Computed values

Ga2O3 with an amorphous structure, O atom (bonded to 3 Ga; 2.93 Å from the defect) at an O vacancy (charge +2; the missing O was bonded to 3 Ga; nearest metals Ga at 2.0 Å, Ga at 2.1 Å, Ga at 2.7 Å, Ga at 3.0 Å and Ga at 3.0 Å) by r2SCAN meta-GGA (remark: such values missed their lab check; a learned potential made the glass) -> NQCC C_Q for ¹⁷O 5.57 MHz, ηQ 0.73
amorphous In-Ga-Zn oxide (In:Ga:Zn = 4:1:1), O atom (bonded to 3 In and 1 Zn; 3.67 Å from the defect) at an O vacancy holding one H (charge +1; as H on metal; the missing O was bonded to 2 In, 1 Ga and 1 Zn; nearest metals In at 2.1 Å, Ga at 2.1 Å, In at 2.2 Å, Zn at 2.4 Å and Zn at 3.4 Å) by LAK on r2SCAN geometries (remark: such values missed their lab check; a learned potential made the glass) -> NQCC C_Q for ¹⁷O -2.48 MHz
gallium zinc oxide (amorphous, 1 Ga per 1 Zn), O atom (bonded to 1 Ga and 2 Zn; 2.89 Å from the defect) at interstitial H (charge -1; as H on metal; nearest metals Ga at 1.6 Å, Zn at 2.4 Å, Ga at 3.0 Å, Ga at 3.2 Å and Zn at 3.3 Å) by HSE06 on r2SCAN geometries (remark: such values missed their lab check; a learned potential made the glass; usually not the lowest form at this charge) -> NQCC C_Q for ¹⁷O 2.55 MHz
amorphous InGaZnO4 with a low mass density of 5.24 g cm⁻³, O atom (bonded to 3 In and 1 Ga; to 2 In and 1 Ga without the defect; 3.25 Å from the defect) at an O vacancy (charge +2; the missing O was bonded to 1 In, 1 Ga and 1 Zn; nearest metals In at 2.2 Å, Zn at 2.7 Å, Ga at 2.8 Å, Zn at 3.0 Å and Zn at 3.2 Å) by r2SCAN meta-GGA (remark: such values missed their lab check; a learned potential made the glass) -> NQCC C_Q for ¹⁷O 1.58 MHz, ηQ 0.45
amorphous In-Ga-Zn oxide (In:Ga:Zn = 2:1:1), O atom (bonded to 2 In and 1 Ga at 1.92 to 2.11 Å), defect-free, quenched sample 4 by r2SCAN meta-GGA (remark: such values missed their lab check; a learned potential made the glass) -> NQCC C_Q for ¹⁷O 4.62 MHz, ηQ 0.46
indium zinc oxide (amorphous, 1 In per 3 Zn), O atom (bonded to 2 In and 2 Zn; 3.80 Å from the defect) at an O vacancy holding one H (charge +1; as H on metal; the missing O was bonded to 2 In and 2 Zn; nearest metals Zn at 1.8 Å, Zn at 2.3 Å, In at 2.5 Å, In at 2.6 Å and Zn at 2.8 Å) by HSE06 on r2SCAN geometries (remark: such values missed their lab check; a learned potential made the glass) -> NQCC C_Q for ¹⁷O 2.20 MHz
indium zinc oxide (amorphous, 1 In per 2 Zn), O atom (bonded to 1 In and 3 Zn; 3.73 Å from the defect) at interstitial H (charge -1; as H on metal; nearest metals Zn at 1.5 Å, In at 2.2 Å, Zn at 2.5 Å, In at 2.6 Å and Zn at 2.8 Å) by HSE06 on r2SCAN geometries (remark: such values missed their lab check; a learned potential made the glass; usually not the lowest form at this charge; includes a lasting rearrangement of the glass) -> NQCC C_Q for ¹⁷O -2.43 MHz
amorphous In-Ga-Zn oxide (In:Ga:Zn = 2:1:3), O atom (neighbours Zn at 2.10 Å (which has 5 O), In at 2.20 Å (5 O), In at 2.27 Å (5 O), In at 2.33 Å (6 O); 2.66 Å from the defect) at an O vacancy (charge +2; the missing O was bonded to 2 In and 2 Zn; nearest metals Zn at 2.5 Å, Zn at 2.5 Å, In at 2.5 Å, In at 3.0 Å and Zn at 3.1 Å) by LAK on r2SCAN geometries (remark: such values missed their lab check; a learned potential made the glass; the sign means little, as η is near 1) -> NQCC C_Q for ¹⁷O 1.79 MHz, ηQ 0.74
indium gallium oxide (amorphous, 3 In per 1 Ga), O atom (bonded to 2 In and 1 Ga at 1.87 to 2.17 Å), defect-free, quenched sample 3 by HSE06 on r2SCAN geometries (remark: such values missed their lab check; a learned potential made the glass) -> NQCC C_Q for ¹⁷O 5.75 MHz
gallium zinc oxide (amorphous, 2 Ga per 1 Zn), O atom (bonded to 1 Ga and 2 Zn; 3.52 Å from the defect) at an O vacancy holding one H (charge -1; as H on metal; the missing O was bonded to 2 Ga and 2 Zn; nearest metals Ga at 1.1 Å, Ga at 1.7 Å, Zn at 2.5 Å, Ga at 3.2 Å and Zn at 3.4 Å) by LAK on r2SCAN geometries (remark: such values missed their lab check; a learned potential made the glass; metals trap two of the electrons, and in HSE06 such forms are almost never as stable as charge +1; includes a lasting rearrangement of the glass; the sign means little, as η is near 1) -> NQCC C_Q for ¹⁷O 2.67 MHz
amorphous In-Ga-Zn oxide (In:Ga:Zn = 3:1:2), O atom (bonded to 1 In, 1 Ga and 2 Zn at 1.90 to 2.23 Å), defect-free, quenched sample 7 by r2SCAN meta-GGA (remark: such values missed their lab check; a learned potential made the glass) -> NQCC C_Q for ¹⁷O 1.82 MHz, ηQ 0.83
indium zinc oxide (amorphous, 1 In per 1 Zn), O atom (bonded to 1 In and 3 Zn; 3.57 Å from the defect) at an O vacancy holding one H (charge +1; as H on metal; the missing O was bonded to 1 In and 3 Zn; nearest metals Zn at 1.9 Å, Zn at 2.0 Å, Zn at 2.2 Å, In at 2.4 Å and Zn at 3.0 Å) by LAK on r2SCAN geometries (remark: such values missed their lab check; a learned potential made the glass; the sign means little, as η is near 1) -> NQCC C_Q for ¹⁷O -2.83 MHz
amorphous In-Ga-Zn oxide (In:Ga:Zn = 3:1:1), O atom (bonded to 2 In and 1 Zn; 3.55 Å from the defect) at an O vacancy (charge +2; the missing O was bonded to 2 In and 1 Zn; nearest metals In at 2.6 Å, In at 2.6 Å, Zn at 2.9 Å, Ga at 3.1 Å and In at 3.5 Å) by LAK on r2SCAN geometries (remark: such values missed their lab check; a learned potential made the glass; includes a lasting rearrangement of the glass) -> NQCC C_Q for ¹⁷O 4.71 MHz
amorphous Ga-Zn oxide (Ga:Zn = 1:5), O atom (bonded to 3 Zn at 1.85 to 1.95 Å), defect-free, quenched sample 1 by HSE06 on r2SCAN geometries (remark: such values missed their lab check; a learned potential made the glass) -> NQCC C_Q for ¹⁷O 4.81 MHz
a-InGaZnO (In:Ga:Zn = 1:2:1), O atom (bonded to 1 In and 3 Zn; 2.95 Å from the defect) at interstitial H (charge -1; as a hydroxyl; nearest metals Zn at 2.3 Å, Zn at 2.4 Å, Ga at 2.5 Å, In at 2.7 Å and In at 3.0 Å) by r2SCAN meta-GGA (remark: such values missed their lab check; a learned potential made the glass; metals trap two of the electrons, and in HSE06 such forms are almost never as stable as charge +1) -> NQCC C_Q for ¹⁷O -1.53 MHz, ηQ 0.33
a-InGaZnO (In:Ga:Zn = 1:3:2), O atom (bonded to 2 Ga and 1 Zn; 2.34 Å from the defect) at an O vacancy (charge +2; the missing O was bonded to 3 Ga; nearest metals Ga at 2.3 Å, Ga at 2.6 Å, Ga at 2.8 Å, Ga at 2.8 Å and Zn at 2.9 Å) by HSE06 on r2SCAN geometries (remark: such values missed their lab check; a learned potential made the glass) -> NQCC C_Q for ¹⁷O 5.95 MHz
indium zinc oxide (amorphous, 5 In per 1 Zn), O atom (bonded to 3 In and 1 Zn; 3.64 Å from the defect) at an O vacancy (charge +2; the missing O was bonded to 4 In; nearest metals In at 2.1 Å, In at 2.2 Å, In at 2.3 Å, In at 2.3 Å and In at 3.4 Å) by r2SCAN meta-GGA (remark: such values missed their lab check; a learned potential made the glass; includes a lasting rearrangement of the glass) -> NQCC C_Q for ¹⁷O -2.35 MHz, ηQ 0.37
a-InGaZnO (In:Ga:Zn = 5:1:6), O atom (bonded to 2 In and 1 Ga; 2.59 Å from the defect) at interstitial H (charge -1; as H on metal; nearest metals Ga at 1.6 Å, Ga at 2.4 Å, Zn at 2.4 Å, Zn at 2.9 Å and In at 3.2 Å) by HSE06 on r2SCAN geometries (remark: such values missed their lab check; a learned potential made the glass; usually not the lowest form at this charge) -> NQCC C_Q for ¹⁷O 5.41 MHz
amorphous In2O3, O atom (bonded to 4 In at 2.08 to 2.54 Å), defect-free, quenched sample 1 by HSE06 on r2SCAN geometries (remark: such values missed their lab check; a learned potential made the glass) -> NQCC C_Q for ¹⁷O -2.93 MHz
a-InGaZnO (In:Ga:Zn = 2:1:2), O atom (bonded to 3 In and 1 Ga; 3.28 Å from the defect) at an O vacancy holding one H (charge +1; as H on metal; the missing O was bonded to 1 In, 1 Ga and 2 Zn; nearest metals Zn at 2.0 Å, Zn at 2.0 Å, Ga at 2.2 Å, In at 2.9 Å and Zn at 3.1 Å) by r2SCAN meta-GGA (remark: such values missed their lab check; a learned potential made the glass; includes a lasting rearrangement of the glass) -> NQCC C_Q for ¹⁷O 3.03 MHz, ηQ 0.54
a-InGaZnO (In:Ga:Zn = 2:2:1), O atom (bonded to 2 In, 1 Ga and 1 Zn at 2.04 to 2.15 Å), defect-free, quenched sample 1 by r2SCAN meta-GGA (remark: such values missed their lab check; a learned potential made the glass; the sign means little, as η is near 1) -> NQCC C_Q for ¹⁷O 3.20 MHz, ηQ 0.90
indium gallium oxide (amorphous, 1 In per 5 Ga), O atom (bonded to 3 Ga; 3.37 Å from the defect) at interstitial H (charge +1; as a hydroxyl; nearest metals Ga at 2.3 Å, Ga at 2.6 Å, Ga at 2.6 Å, Ga at 2.7 Å and Ga at 2.9 Å) by LAK on r2SCAN geometries (remark: such values missed their lab check; a learned potential made the glass) -> NQCC C_Q for ¹⁷O 3.78 MHz
amorphous In-Ga oxide (In:Ga = 2:1), O atom (neighbours Ga at 1.92 Å (which has 4 O), Ga at 2.02 Å (4 O), In at 2.32 Å (6 O), In at 2.41 Å (7 O); 2.63 Å from the defect) at an O vacancy holding one H (charge +1; as H on metal; the missing O was bonded to 1 In and 2 Ga; nearest metals Ga at 2.1 Å, Ga at 2.5 Å, In at 3.1 Å, Ga at 3.2 Å and Ga at 3.6 Å) by LAK on r2SCAN geometries (remark: such values missed their lab check; a learned potential made the glass; the sign means little, as η is near 1) -> NQCC C_Q for ¹⁷O 2.69 MHz, ηQ 0.81
a-InGaZnO (In:Ga:Zn = 3:2:1), O atom (bonded to 3 In and 1 Ga at 1.81 to 2.61 Å), defect-free, quenched sample 1 by HSE06 on r2SCAN geometries (remark: such values missed their lab check; a learned potential made the glass) -> NQCC C_Q for ¹⁷O -3.21 MHz